DFT results

r2SCAN+D3(BJ) predicts that the (010) surface of Ba3Au4 (Immm) (11.7 Å film) (remark: doubtful: it includes the strain energy of another functional's geometry) has a surface formation energy of 0.74 J/m2. PET-OMat-S (machine-learned potential) predicts that the (110) surface plane of FeW3 (Fm-3m, No. 225) (thickness t = 8.7 Å) has a surface formation energy of 2.72 J/m2. PET-MAD-S 1.6 (machine-learned potential) gives the (10-11) surface plane of Ca4Pd2Au (R-3m, No. 166) (thickness t = 12.7 Å) a surface formation energy of 0.76 J/m2. r2SCAN+SOC predicts that the (10-10) surface plane of SrPd2Ga (P6_3/mmc, No. 194) (thickness t = 7.5 Å) (remark: doubtful: it includes the strain energy of another functional's geometry) has a surface formation energy of 1.19 J/m2. r2SCAN+rVV10 gives the (010) surface of HfCoSi (Pnma) (7.6 Å film) a surface formation energy of 2.95 J/m2. BEEF-vdW predicts that the (10-10) surface plane of Ti3Co2Cu (P-3m1, No. 164) (thickness t = 10.9 Å) (remark: doubtful: it includes the strain energy of another functional's geometry) has a surface formation energy of 2.19 J/m2. MACE-MPA-0 (machine-learned potential) gives the (11-20) surface plane of Mo3RuCo2Si3 (P3m1, No. 156) (thickness t = 7.9 Å) a surface formation energy of 1.95 J/m2. DFT-r2SCAN predicts that the (11-20) surface plane of CdInAsS (R3m, No. 160) (thickness t = 10.6 Å) has a surface formation energy of 0.50 J/m2. mBEEF gives the (010) surface of Ag2Zn2TeO6 (C2/m) (4.6 Å film) (remark: doubtful: it includes the strain energy of another functional's geometry) a surface formation energy of 0.57 J/m2. vdW-DF3-opt2 predicts that the (11-20) surface of BaSrZnAl (R3m) (8.9 Å film) (remark: doubtful: it includes the strain energy of another functional's geometry) has a surface formation energy of 0.63 J/m2. DFT-HSE06 predicts that the (110) surface plane of RhSn4 (Ccce, No. 68) (thickness t = 8.3 Å) (remark: doubtful: it includes the strain energy of another functional's geometry) has a surface formation energy of 0.74 J/m2. MACE-MPA-0 (machine-learned potential) gives the (10-10) surface plane of NbMo6 (R-3, No. 148) (thickness t = 10.2 Å) a surface formation energy of 2.95 J/m2.